First-principles data

K3La3PtO8 (R-3m) by r2SCAN → energy above hull (E_hull) 91 meV/atom, E_coh 5.24 eV atom⁻¹, density 5.20 g/cc, E_form (SOC) -2.403 eV atom⁻¹